* BaVOF4 (Fdd2): r²SCAN+U and HSE06 C44 23.0 GPa, C55 21.6 GPa, C66 18.8 GPa